Calculated properties

compound  space group  case  theory  remark  result
Ti$_2$Pd$_2$In  #127  (100) surface, 11.0 Å film  HISS  -  theoretical band gap 0.00 eV
Sn$_4$Si$_3$Ge$_5$  #156  neutral Si-on-Sn antisite defect (site 4 of 4), 36-atom cell, from the pure elements  r2SCAN+D3(BJ)  doubtful: it includes the strain energy of another functional's geometry  formation energy 0.04 eV
AuNi$_5$Se$_8$  #119  -  DFT-PBEsol  -  density of states within about 0.4 eV of the Fermi level 0.615 states/eV per atom
Ti4Al5  I4/mmm  -  DFT-r2SCAN  -  density of states within about 0.2 eV of the Fermi level 0.745 states/eV per atom
PtNi$_3$Ge$_2$  #99  Ga atom occupying a Ge lattice site (next to 5 Ni and 4 Pt), 12.5% Ga  vdW-DF-cx  -  density of states within about 0.4 eV of the Fermi level 0.301 states/eV per atom
RbLiPdF$_6$  #149  -  r2SCAN+D3(BJ)-ATM  -  volume 16.0 Å³/atom
Lu$_5$Ga$_3$O  #69  neutral vacant Lu site (4-fold site), 36-atom cell  DFT-PBEsol  -  density of states within about 0.4 eV of the Fermi level 0.571 states/eV per atom
Au$_3$In$_4$Sn$_2$  #119  -  DFT-r2SCAN  -  volume 24.2 Å³/atom
Sr$_2$MnO$_3$F  #129  -  DFT-r2SCAN  not the ground state  volume 13.8 Å³/atom
Ti$_4$AuC$_2$As  #187  (11-20) surface, 4.6 Å film  DFT-PBEsol  -  density of states within about 0.2 eV of the Fermi level 0.625 states/eV per atom
Nb$_2$O$_2$F$_3$  #15  (001) surface, 5.4 Å film  DFT-r2SCAN  -  theoretical band gap 0.00 eV
Zn$_3$Se$_2$Te  #22  -  DFT-r2SCAN  -  bulk modulus 60 GPa